Computed values

## strontium magnesium zinc oxide (SrMg3ZnO5) (space group Cm, no. 8)
DFT (PBEsol) results
mean electron effective mass: 0.33 electron masses

## Sr3AsSb (space group Pmmn)
r2SCAN meta-GGA results
mean electron effective mass: 0.50 electron masses

## CuI2Cl (space group P21/m)
DFT (PBEsol) results
remark: doubtful
mean electron effective mass: 1.90 electron masses

## Ag2CaSiSe4 (space group I222, no. 23)
BLYP results
mean electron effective mass: 0.21 electron masses

## lanthanum thallium telluride (LaTl5Te4) (space group C2/m, no. 12)
DFT (PBEsol) results
mean electron effective mass: 0.32 electron masses

## francium rubidium tantalum telluride (FrRb2TaTe4) (space group I-42m, no. 121)
r2SCAN meta-GGA results
mean electron effective mass: 0.81 electron masses

## rubidium copper bismuth antimonide (Rb5CuBiSb) (space group R3m, no. 160)
TASK results
mean electron effective mass: 0.27 electron masses

## Hf4S7Se (space group Cm, no. 8)
HSE06+D3(BJ) results
remark: doubtful
mean electron effective mass: 0.58 electron masses

## Sc2O2ClBr (space group Pmm2, no. 25), nanosheet, number of layers: 2
HISS results
mean electron effective mass: 1.17 electron masses

## Cu2SiSe2S (space group Cmc2_1, no. 36)
N12 results
mean electron effective mass: 0.17 electron masses

## InAt3 (space group C2/m, no. 12), nanosheet, 1L
rVV10 results
mean electron effective mass: 0.79 electron masses

## Cd3MgAsSe2I (space group P1, no. 1)
HLE17 results
mean electron effective mass: 0.17 electron masses

## ScSeCl (space group Pmmn, no. 59)
r²SCAN+D3(BJ) results
mean electron effective mass: 1.97 electron masses

## Ag2SnSe3 (space group Cmc21)
HLE16 results
mean electron effective mass: 0.18 electron masses

## Al2Cu2SeTe3 (space group Cm, no. 8)
N12 results
mean electron effective mass: 0.11 electron masses

## strontium calcium tungsten oxide (SrCaW2O8) (space group P2, no. 3)
DFT-LDA results
mean electron effective mass: 2.22 electron masses

## Sr6AsPSb2 (space group Pmm2, no. 25)
PBEsol+D3 results
mean electron effective mass: 0.41 electron masses

## Zn8Mg2Se8TeS (space group C2, no. 5)
r2SCAN meta-GGA results
mean electron effective mass: 0.15 electron masses

## Ca6Li2NaN3Se3 (space group C2/m, no. 12)
DFT (PBEsol) results
remark: doubtful: it relaxed to a cell whose proportions differ from the given one's by over 8%
mean electron effective mass: 0.35 electron masses

## Cs2LiSb (space group Cmcm)
HISS results
mean electron effective mass: 0.22 electron masses

## In3Y3Se2S4 (space group P1, no. 1)
vdW-DF3-opt2 results
remark: doubtful
mean electron effective mass: 0.46 electron masses

## tungsten molybdenum telluride (WMoTe4) (space group Cmm2, no. 35)
rVV10 results
mean electron effective mass: 0.62 electron masses

## thallium mercury indium chloride (TlHgInCl6) (space group P312, no. 149)
DFT (PBEsol) results
mean electron effective mass: 0.66 electron masses

## gallium aluminum arsenide (Ga2AlAs3) (space group C2, no. 5)
vdW-DF3-opt2 results
mean electron effective mass: 0.05 electron masses

## aluminum chloride oxide (space group Pca2_1, no. 29)
DFT-LDA results
mean electron effective mass: 0.49 electron masses

## aluminum gallium sulfide (AlGaS3) (space group Cc, no. 9)
DFT-LDA results
remark: doubtful
mean electron effective mass: 0.49 electron masses

## indium gallium aluminum phosphide (InGa3AlP5) (space group Cm, no. 8)
r²SCAN+D4 results
remark: doubtful
mean electron effective mass: 0.38 electron masses

## Mg2NbIr intermetallic (space group F-43m, no. 216)
r2SCAN meta-GGA results
mean electron effective mass: 0.24 electron masses

## PdRb2Cl3I (space group Amm2, no. 38)
r2SCAN meta-GGA results
mean electron effective mass: 0.91 electron masses

## Ca4PBr5 (space group C2/m, no. 12)
HSE06 hybrid DFT results
mean electron effective mass: 0.54 electron masses

## Bi4Se3O4 (space group Amm2, no. 38)
r2SCAN meta-GGA results
mean electron effective mass: 0.44 electron masses

## HfSSe (space group C2/m), sheet, 1 layer
rVV10 results
mean electron effective mass: 0.34 electron masses